LiAgGa2Te4 (I-4)
functional: Hartree-Fock
lowest optical phonon at the zone centre (negative if imaginary): 46.34 cm⁻¹